formula & symmetry & system & theory & remark & result \\
\hline
wurtzite beryllium monoxide & - & lithium replacing beryllium, spin magnetic moments of 1 and 0 μB in charge states 0 and -1, respectively & HSE06 & - & ε(0/-) − E_v 0.88 eV; E_c − ε(0/-) 8.68 eV \\
a-InGaZnO (In:Ga:Zn = 5:1:6) & - & O atom (bonded to 1 In, 1 Ga and 2 Zn; 1.89 Å from the defect) at an O vacancy (charge 0; the missing O was bonded to 2 In and 2 Zn; nearest metals In at 1.8 Å, In at 1.9 Å, Zn at 2.0 Å, Zn at 2.6 Å and Ga at 3.7 Å) & HSE06 on r2SCAN geometries & such values missed their lab check; a learned potential made the glass & nuclear quadrupole coupling constant C_Q of ¹⁷O 1.73 MHz \\
unpassivated (101̄0) face of wurtzite ZnO & - & ordered monolayer of the phosphonic acid C6H7O3P (R-PO(OH)2 → RPO3H* + H*, R = phenyl, H* on a surface anion), 1-molecule cell, 2.98 molecules/nm² & rev-vdW-DF2 & this kind of calculation missed its lab check & monolayer thickness d between the uppermost atoms of the uncoated substrate and of the molecules, neglecting H 6.8 Å \\
Ta2N & P-31m & Sb migration by the vacancy mechanism, on Ta's site, paired with a vacancy of Ta, rich limits set by the pure elements or spontaneous vacancies, ignoring other compounds & PBEsol on r2SCAN geometries & the same calculation in r2SCAN missed its lab check; diffusion in real samples may be far faster & Ta-rich activation energy for diffusion via equilibrium vacancies 5.70 eV; N-rich activation energy for diffusion via equilibrium vacancies 4.12 eV \\
ordered Mg₀.₁₂₅Zn₀.₈₇₅Se & F4̄3m, No. 216 & silver replacing magnesium, ordered phase of the alloy & r2SCAN with HSE06 band edges + a polaron self-interaction correction & less sure for a partly filled d or f shell; may be too deep; the host's gap may be too narrow; this method missed its lab check & ε(0/-) − E_v 0.90 eV; E_c − ε(0/-) 1.60 eV \\
the reaction CH3N(CH3)CHCH* → CH3N(CH2)CHCH* + H* on Co/Si-terminated CoSi2(110) & - & - & RPBE//rev-vdW-DF2 & not checked against measurements & reaction energy E_rxn, non-interacting separate adsorbates 0.68 eV \\
amorphous In-Zn oxide (In:Zn = 5:1) & - & O atom (bonded to 3 In; 3.61 Å from the defect) at interstitial H (charge -1; as H on metal; nearest metals In at 1.7 Å, In at 2.5 Å, In at 3.1 Å, In at 3.3 Å and In at 3.4 Å) & HSE06 on r2SCAN geometries & such values missed their lab check; a learned potential made the glass; usually not the lowest form at this charge; includes a lasting rearrangement of the glass; the sign means little, as η is near 1 & nuclear quadrupole coupling constant C_Q of ¹⁷O 3.16 MHz \\
the aqueous cleavage of the Si-O bond of Si(OSiH3)(OH)2-OSiH3 (a cluster model of SiO2) by F⁻ & - & 2 further explicit waters, etchant at 1 mol/L, associative path & r2SCAN-D4/SMD//B3LYP-D4 & this method missed its lab check; the change with temperature is unreliable & log10(k_Eyring/s⁻¹) per bond at 80 °C with 1 mol/L etchant 5.2 \\
gas-phase reaction CH2CCHNH2 → CHCCHNH + H2 & - & - & RPBE//PBE0-D3(BJ) & not checked against measurements & molar enthalpy of reaction at 298 K 115.8 kJ/mol \\
cristobalite-like GeSe2 & I-42d & Re on Ge's site & r2SCAN+rVV10 & this charge state isn't settled & Re–Se nearest-neighbour bond length for charge +2 2.32 Å; Δr(Re) from the lattice site, q = +2 0.01 Å; Re–Se nearest-neighbour bond length for charge +1 2.32 Å; Δr(Re) from the lattice site, q = +1 0.01 Å; Re–Se nearest-neighbour bond length for charge 0 2.35 Å; Δr(Re) from the lattice site, q = 0 0.01 Å \\
trimethylchlorosilane adsorbed on clean IrO₂(110) & - & intact molecule, surface coverage 0.83 nm^-2 & r2SCAN+rVV10 & this method missed its lab check; the thin slab distorts; at best metastable, as a reacted form is lower in r2SCAN+rVV10 & adsorption energy, defined as E(adsorbate/surface) − E(surface) − E(free adsorbate) -2.16 eV \\
amorphous In-Ga-Zn oxide (In:Ga:Zn = 4:1:1) & - & O atom (bonded to 2 In and 1 Ga; 2.90 Å from the defect) at interstitial H (charge -1; as a hydroxyl; nearest metals Ga at 2.5 Å, Ga at 2.5 Å, In at 2.6 Å, In at 2.7 Å and In at 2.8 Å) & r2SCAN & such values missed their lab check; a learned potential made the glass; the structure isn't a minimum in HSE06; metals trap two of the electrons, and in HSE06 such forms are almost never as stable as charge +1 & nuclear quadrupole coupling constant C_Q of ¹⁷O 4.53 MHz; η (EFG) 0.79 \\
a-Ga-Zn-O (cation ratio Ga:Zn = 1:2) & - & O atom (neighbours Ga at 1.88 Å (which has 4 O), Zn at 1.95 Å (4 O), Zn at 1.99 Å (4 O)), pristine, quenched model 2, 1 eV broadening, energies calibrated against the measured ZnO peak & r2SCAN with half a core hole & such values missed their lab check; a learned potential made the glass & E_onset (O K-edge, σ = 0.25 Mb) 531.92 eV; normalized first moment of the O K-edge XAS spectrum over 528–548 eV 538.77 eV; O K-edge NEXAFS peak position (1st of 2) 536.5 eV; energy position of oxygen K-edge XANES peak 2 of 2 545.4 eV \\
MgZnO2 & Pmc21 & W on Mg's site, an ordered alloy & r2SCAN with HSE06 band edges & spin-orbit coupling matters here, and is left out; less sure for a partly filled d or f shell; the host's gap may be too narrow & ε(2+/+) − E_v 3.46 eV; E_c − ε(2+/+) 0.41 eV; ε(+/0) − E_v 3.84 eV; E_c − ε(+/0) 0.02 eV \\
bare Co(0001) surface & - & surface Co atom (bonded to 9 Co, and to C of the adsorbate; 0.4 Å above the adsorbate-free surface's top heavy atom) beside intact adsorbed 1,3-dimethylimidazol-2-ylidene, areal coverage of 1.19 per square nanometer & r2SCAN on r2SCAN+rVV10 geometries & - & ground-state Bader charge of Co 0.09 e; q_Bader(Co) with the core hole (hole charge included) 0.00 e; ground-state local spin moment of Co 1.59 Bohr magnetons; local spin magnetic moment on Co in the core-hole state 0.42 Bohr magnetons \\
the transition state for diffusion of C into the Si-terminated C49-TiSi2(021) surface & - & axes a < c < b, 1.2 C atoms/nm², between its most stable site on the surface and that up to 2.37 Å deep & rev-vdW-DF2 & the real surface would probably be partly covered by its own adatoms & C local-mode frequency, lower of two normal to the migration path, host frozen 482 1/cm; wavenumber ν̃ of the higher of two localised C modes across the path in a static lattice 533 1/cm \\